First-principles data

- rutile stannic oxide [P4_2/mnm, tetragonal], scandium-for-tin substitution (ScSn), charge +1, spin 1, about C2v symmetry, nucleus: Sn with 6 O at 2.00 to 2.18 Å, 2.18 Å from the atom with the most spin, mean of 2 alike: PBEsol on HSE06 geometries (remark: not a gapped ground state in this method) ∫(ρ↑ − ρ↓) dV over the atom's Voronoi cell -0.006 electrons
- gas-phase dissociation Pt(MeCp)Me2(NH2) → Pt(MeCp)Me2 + NH2: r2SCAN-D4//ωB97X-D3(BJ) (remark: not checked against measurements) bond strength (BDE, 0 K) 2.05 eV
- sodium interstitial in amorphous Ni50Zr50, optimized from starting points in the largest free-volume pockets, avg. over sites: PBEsol on r2SCAN geometries (remark: the same calculation in r2SCAN missed its lab check; a learned potential made the glass; other atoms move most in some hops; single hops understate the barrier to diffusion) lowest single-hop migration barrier 1.03 eV
- clean AlN(11-20), reaction Ga(C2H5)3(g) → Ga(C2H5)2* + C2H5* (dissociative adsorption; Ga(C2H5)2 goes to the N atom and C2H5 to the Al atom) at two bonded surface atoms (bare Al and bare N), 1.07 nm² cell: RPBE//r2SCAN+rVV10 (remark: not checked against measurements) binding energy of the reactant to the surface (negative if bound) -0.57 eV, reaction energy relative to the separated reactants -0.27 eV
- amorphous In-Ga oxide (In:Ga = 1:5), O atom (bonded to 3 In; 3.71 Å from the defect) at interstitial H (charge -1; as H on metal; nearest metals Ga at 1.6 Å, Ga at 2.3 Å, Ga at 2.4 Å, Ga at 2.9 Å and In at 3.2 Å): r2SCAN (remark: such values missed their lab check; a learned potential made the glass; usually not the lowest form at this charge) C_Q(¹⁷O) 4.15 MHz, quadrupole asymmetry parameter η 0.32
- bare Cu(111), Ga atom (bonded to 3 F, and to Cu of the surface) of intact adsorbed GaF3, coverage 1.14 per nm²: r2SCAN on r2SCAN+rVV10 geometries initial-state Bader charge of Ga (no core hole) 1.54 e, Bader charge on core-ionised Ga, counting the hole's positive charge 1.62 e, adsorbate Bader electron gain in the core-hole state (overstates charge transfer) 0.88
- bilayer of MoSiGeN4 (N-Si-N-Mo-N-Ge-N from the bottom) on MoSi2N4 in AbBcBbA CaAbAaC stacking, atomic planes listed from the bottom, A/B/C for anions, layers strained to share one in-plane unit cell: optB86b-vdW (remark: not checked against measurements) computed bandgap energy 1.40 eV
- gaseous SiCl(OMe)3, name: chlorotrimethoxysilane: G0W0@ωB97X-D3(BJ)//ωB97X-D3(BJ) ionization energy of occupied level 1, counted from the highest, degenerate levels grouped 11.3 eV, ionization energy of occupied level 2, counted from the highest, degenerate levels grouped 11.6 eV, ionization energy of occupied level 3, counted from the highest, degenerate levels grouped 12.0 eV, ionization energy of occupied level 4, counted from the highest, degenerate levels grouped 12.1 eV, ionization energy of occupied level 5, counted from the highest, degenerate levels grouped 12.4 eV, ionization energy of occupied level 6, counted from the highest, degenerate levels grouped 14.5 eV
- gas-phase ligand-transfer reaction leading from MoF5 + Al(N(CH3)2)3 to Mo(N(CH3)2)F4 + Al(N(CH3)2)2F: ωB97X-D3(BJ) Mo–F bond distance (reacting bond, first reactant) 1.81 Å, Mayer's bond order for the reacting molybdenum-fluorine bond in the first-listed reactant 0.96, Hirshfeld charge of Mo in the first reactant 1.08 e, reacting Al-N bond distance in reactant 2 1.78 Å, MBO(Al–N) for the reacting bond in the second reactant 1.11, net atomic charge of Al in the second reactant from Hirshfeld analysis 0.58 e
- gaseous SiF(NH2)2, name: diamidofluorosilicon: G0W0@ωB97X-D3(BJ)//ωB97X-D3(BJ) (remark: not checked against measurements) ionization energy of occupied level 7, counted from the highest, degenerate levels grouped 15.5 eV, ionization energy of occupied level 8, counted from the highest, degenerate levels grouped 16.0 eV, ionization energy of occupied level 9, counted from the highest, degenerate levels grouped 17.2 eV, ionization energy of occupied level 10, counted from the highest, degenerate levels grouped 17.4 eV, ionization energy of occupied level 11, counted from the highest, degenerate levels grouped 18.4 eV, ionization energy of occupied level 12, counted from the highest, degenerate levels grouped 26.8 eV
- amorphous oxide of In and Ga in the atomic ratio 1:1, H atom (neighbours Ga at 1.65 Å (which has 4 O), In at 1.94 Å (5 O); nearest O at 2.35 and 2.48 Å; H at 2.05 Å) at an O vacancy holding two H (charge 0; as two H on metals; the missing O was bonded to 2 In and 2 Ga; nearest metals Ga at 2.2 Å, Ga at 2.2 Å, In at 2.3 Å, In at 2.8 Å and In at 3.4 Å): r2SCAN (remark: such values missed their lab check, which had only other elements; a learned potential made the glass) C_Q (e²qQ/h) of ²H 0.050 MHz, quadrupole asymmetry parameter η 0.85
- HfSi2 [Cmcm], free-standing 1.82 nm thick (001) film, 10 atomic layers, 300 K, current along [100]: RPBE on rescaled r2SCAN geometries (remark: not checked against measurements) width-normalized ballistic conductance 6.12 G₀/nm, ballistic conductance per unit cross-sectional area 0.258 ×10¹⁵ S/m², Sharvin conductance per unit area relative to the bulk value 0.681, CRTA conductivity divided by the bulk value at identical τ 0.458
- bare WC(0001), ending in W, ordered monolayer of the phosphonic acid C12H27O3P (R-PO(OH)2 → RPO3H* + ½ H2, R = dodecyl), surface density 4.55 molecules per nm², 1 in each cell: r2SCAN+rVV10 on rev-vdW-DF2 geometries (remark: this kind of calculation missed its lab check; such changes were mostly too negative) work function change upon coating -3.05 eV
- α-cristobalite SiO2(101) surface with 4.9 single silanol groups/nm², reaction O-H* + WCl6 → O-WCl5* + HCl (first ligand exchange), computational cell spanning 1.63 nm^2: transition-state theory on RPBE//r2SCAN+rVV10 (remark: r2SCAN+rVV10 missed its lab check on barriers; a lower path may exist) log10 of the reaction rate per free site (s⁻¹) from the gas phase at 1 Torr and 100 °C -21.1, log10 of the reaction rate per free site (s⁻¹) from the gas phase at 1 Torr and 200 °C -16.6, log10 of the reaction rate per free site (s⁻¹) from the gas phase at 1 Torr and 300 °C -13.6, log10 of the reaction rate per free site (s⁻¹) from the gas phase at 1 Torr and 400 °C -11.5
- gaseous Rh(EtCp)2, name: bis(ethylcyclopentadienyl)rhodium: G0W0@ωB97X-D3(BJ)//ωB97X-D3(BJ) (remark: not checked against measurements) ionization energy of occupied level 7, counted from the highest, degenerate levels grouped 8.4 eV, ionization energy of occupied level 8, counted from the highest, degenerate levels grouped 8.5 eV, ionization energy of occupied level 9, counted from the highest, degenerate levels grouped 9.5 eV, ionization energy of occupied level 10, counted from the highest, degenerate levels grouped 9.9 eV, ionization energy of occupied level 11, counted from the highest, degenerate levels grouped 10.6 eV, ionization energy of occupied level 12, counted from the highest, degenerate levels grouped 12.1 eV
- one Ir atom filling a single Nb vacancy 3.3 Å beneath the Si-terminated (10-12) facet of NbSi2: rev-vdW-DF2 Ir height above the topmost atoms of the clean surface -3.46 Å, Δr(Ir) relative to the lattice site 0.20 Å, closest iridium–silicon contact distance 2.50 Å, net charge on iridium (Bader partitioning) -1.23 e, maximum relaxation distance of any host atom 0.29 Å
- (001)-oriented polar orthorhombic Hf0.5Zr0.5O2 (space group Pca2_1) between short-circuited (111)-oriented copper electrodes, 8 cation layers thick, ordered alloy, fcc Cu strained to match the film, abrupt interfaces, single domain, polarization relative to cubic fluorite: r2SCAN+rVV10 (remark: this method missed its lab check; includes any change in the interface's bonding) ΔΦB for electrons (P away from electrode − P toward electrode) -0.86 eV, effective screening length λ -0.059 Å
- Mg diffusion along the coincidence interface of Cu(111) with N-terminated wurtzite AlN(000-1), matched at 13:9 surface cells, rotated by 13.9°, AlN strained by -2.2% and -2.2%: r2SCAN (remark: this method missed its lab check; an idealized interface; the cell's two interfaces act on each other across the thin layer) Mg_Cu–V_Cu pair migration barrier along [-101] 1.66 eV, Mg_Cu–V_Cu pair migration barrier along [1-21] 1.66 eV, energy barrier for Mg interstitial or interstitialcy migration along [-101] 1.29 eV, energy barrier for Mg interstitial or interstitialcy migration along [1-21] 1.29 eV
- oxygen vacancy in amorphous In–W–O (In:W = 5:1): HSE06 (relaxed in HSE06) (remark: a learned potential made the glass; not checked against measurements; the RPA puts such levels lower in energy; single trapped electrons weren't searched, and may be lower in hybrids; leaves out sites that trap nothing; at some sites another trap is over 1 eV lower) standard deviation over sites of the Fermi level at which charge states +2 and 0 have equal formation energy 0.49 eV, site-to-site variation (standard deviation) of the +2/0 level, after any energetically favorable hop at each charge 0.47 eV, σ_sites of the +2/0 transition level, both charges at a single site 0.47 eV
- ligand redistribution ScBr3(g) + TiCl4(g) → ScBr2Cl(g) + TiBrCl3(g): PBE0-D3(BJ)//ωB97X-D3(BJ) (remark: not checked against measurements) molar reaction enthalpy ΔrH at T = 298 K 0.4 kJ mol⁻¹
- Pt_5 on clean RuAl(110), adsorbed without reacting with the surface: r2SCAN+rVV10 (remark: this method missed its lab check; a larger cell may hold a lower, longer shape; the slab's magnetism may be an artefact) E(heaped or upright) − E(flat-lying) 1.48 eV
- titanium grain boundary diffusion in fcc aluminum at the Σ9 (221)[1-10] symmetric tilt GB: r2SCAN (remark: this method missed its lab check) energy of substitutional Ti above the most favourable Ti configuration there 0.00 eV, relative stability of the Ti_Al–V_Al pair (energy above the most stable Ti state there) 0.33 eV, relative energy of the Ti interstitial or interstitialcy, referenced to the most stable Ti state there 0.75 eV
- gas-phase adduct of Al(CH3)(OH)2 with H2O preceding protonolysis to Al(OH)3 and CH4, total electron spin 0: PBE0-D3(BJ)//ωB97X-D3(BJ) (remark: not checked against measurements) enthalpy change from the free reactants at 298 K -78.2 kJ mol⁻¹
- a single Ni adatom on 4H-SiC(0001), with one H on each top Si atom, including any reaction with the surface: HSE06+D3(BJ)//r2SCAN+rVV10 (remark: the same calculation in r2SCAN+rVV10 missed its lab check; it reacts with the surface, and a lower structure may well be missing) adsorption energy relative to the isolated gas-phase atom (positive = exothermic) 2.18 eV
- isolated Pt atom adsorbed at the B-type ledge of Pd(111) (triangular microfacet geometry): r2SCAN+rVV10 (remark: the adatom is metastable, as it's lower once it enters or rearranges the surface; the slab's magnetism may be an artefact) energy at the lower step edge relative to the terrace -1.023 eV
- reaction HN(CH3)2* → N(CH3)2* + H* on Al-terminated γ-TiAl(110) precovered with 17.5 Al per nm², periodic surface cell of 1.37 square nanometres: harmonic transition-state theory on optB88-vdW//rev-vdW-DF2 (remark: the same calculation in rev-vdW-DF2 missed its lab check on clean surfaces' barriers) log10 of the forward rate coefficient in s⁻¹ at 200 °C 7.2, log10 of the forward rate coefficient in s⁻¹ at 300 °C 8.3, log10 of the forward rate coefficient in s⁻¹ at 400 °C 9.0, log10 of the backward rate constant in site⁻¹ s⁻¹ at 300 °C and unit coverages 3.5, log10 of the reactive sticking probability at 300 °C -0.1
- Si on Ti's site in amorphous Ti42Si8N50, mean over sites: RPBE on r2SCAN geometries (remark: not checked against measurements; a learned potential made the glass; only 2 sites gave a value; sites were chosen for an easy hop of the host's atom) binding energy to a neighboring Ti vacancy (positive = attractive) 0.56 eV
- β-Si3N4(0001) with NH2 at 6.0 × 10¹⁴ cm⁻² and NH at 6.0 × 10¹⁴ cm⁻², reaction Si-N-H* + BCl3 → Si-N-BCl2* + HCl (next cycle's ligand exchange; following N-H* + SiCl4 → N-SiCl3* + HCl and then N-SiCl3* + NH3 → N-SiCl2(NH2)* + HCl and then N-SiCl2(NH2)* + NH3 → N-SiCl(NH2)2* + HCl and then N-SiCl(NH2)2* + NH3 → N-Si(NH2)3* + HCl; the grafted Si is bonded to one NH of the surface), computational cell spanning 1.50 nm^2: transition-state theory on HSE06-D3(BJ)//r2SCAN+rVV10 with a ωB97M-V cluster correction (remark: r2SCAN+rVV10 missed its lab check on barriers; the products lie above the transition state; this method's largest rise lies between other states) log10(kf/s⁻¹) at 100 °C starting from the adsorbed pre-reaction complex -0.8, log10(kf/s⁻¹) at 200 °C starting from the adsorbed pre-reaction complex 2.2, log10(kf/s⁻¹) at 300 °C starting from the adsorbed pre-reaction complex 4.1, log10(kf/s⁻¹) at 400 °C starting from the adsorbed pre-reaction complex 5.5
- β-ZrF4(100) with one added ZrF4 unit, reaction ZrI3* + F* → ZrFI3(g) at the added Zr atom (originally bonded to 6 F), in-plane supercell area: 1.54 nm2: HSE06-D3(BJ)//r2SCAN+rVV10 (remark: not checked against measurements) ΔE_des of the etch product 1.70 eV
- bond scission of adsorbed CH3F that gives CH3* and F* on iridium (100): rev-vdW-DF2 (remark: this method missed its lab check) ETS − EIS, with the adsorbed reactant as initial state 1.44 eV, energy of the activated complex relative to the reactant in the gas phase 1.21 eV
- amorphous oxide of Ga and Zn in the atomic ratio 1:1, Zn atom (bonded to 4 O; 2.87 Å from the defect) at an O vacancy holding one H (charge -1; as H on metal; the missing O was bonded to 2 Ga and 1 Zn; nearest metals Ga at 1.9 Å, Zn at 2.1 Å, Ga at 2.6 Å, Zn at 3.0 Å and Zn at 3.1 Å): r2SCAN (remark: such values missed their lab check; a learned potential made the glass; metals trap two of the electrons) QCC C_Q for Zn-67 -17.8 MHz, quadrupole asymmetry parameter η 0.60
- amorphous indium gallium zinc oxide with an atomic ratio of In:Ga:Zn = 1:4:1, H atom (neighbours Ga at 1.59 Å (which has 3 O), Ga at 2.14 Å (2 O); nearest O at 2.64 and 2.88 Å) at an O vacancy holding one H (charge -1; as H on metal; the missing O was bonded to 3 Ga; nearest metals Ga at 1.5 Å, Ga at 2.1 Å, Ga at 2.4 Å, Ga at 3.7 Å and Ga at 3.8 Å): HSE06 on r2SCAN geometries (remark: such values missed their lab check, which had only other elements; a learned potential made the glass; metals trap two of the electrons, and in HSE06 such forms are almost never as stable as charge +1) C_Q (e²qQ/h) of ²H 0.075 MHz, quadrupole asymmetry parameter η 0.08